First-principles data

crystal  symmetry  method  remark  electron effective mass [electron masses]
HfZrTi6O16  Pmmm  GFN1-xTB (tight binding)  doubtful  2.07